Simulation summary

## orthorhombic AgF4Ni in Cmmm, no. 65
r2SCAN+U results
mean net atomic charge of Ag from Bader analysis: 1.26 e
mean net atomic charge of Ni from Bader analysis: 1.53 e
mean net atomic charge of F from Bader analysis: -0.70 e

## monoclinic Au6Cr2Pd in C2/m, no. 12
r2SCAN meta-GGA results
mean net atomic charge of Cr from Bader analysis: 0.99 e
mean net atomic charge of Pd from Bader analysis: -0.17 e
mean net atomic charge of Au from Bader analysis: -0.30 e

## tetragonal uranium tetraboride (UB4) in P4/mbm, no. 127
r2SCAN meta-GGA results
mean net atomic charge of U from Bader analysis: 1.69 e
mean net atomic charge of B from Bader analysis: -0.42 e

## tetragonal AgBa2Ge3Pd4 in P-4m2, no. 115
r2SCAN meta-GGA results
mean net atomic charge of Ba from Bader analysis: 1.29 e
mean net atomic charge of Pd from Bader analysis: -0.58 e
mean net atomic charge of Ag from Bader analysis: -0.12 e
mean net atomic charge of Ge from Bader analysis: -0.05 e